First-principles data

[RPA@r2SCAN] TaNb5 in No. 216: ΔE_mix vs. Fd-3m Nb and Fd-3m Ta = -8.238 meV atom⁻¹
[LDA (VWN)] Ta5Nb in No. 166 (remark: doubtful: it includes the strain energy of another functional's geometry): ΔE_mix vs. Fd-3m Nb and Fd-3m Ta = -7.579 meV atom⁻¹